Within r2SCAN+rVV10, a free-standing (011) film of 12 cation layers cut from polar orthorhombic (Pca21) Hf0.5Zr0.5O2 (polar axis c, Hf and Zr in alternate planes, with 3 H2O taken up on each face and 1 × (H⁺ taken off on the positive face and H⁺ added on the negative face) per 37 Å² cell) (remark: not checked against measurements; some molecules are loosely bound and turn easily; sensitive to the arrangement of H; the k-mesh can miss a band edge) is found to have an electron affinity of the positive polar surface of 1.52 eV.